We ran PBEsol on HfO2: monoclinic HfO2 with 1 Ag, 1 C, 1 O and 1 H added, in charge state +2, structure be9ff1 and found that its net change in energy since the start is -0.02 eV.

We ran PBEsol on Si: the Si(001) surface with 1 B, 2 P and 1 H added, structure db03c8 and found that its net change in energy since the start is -2.11 eV.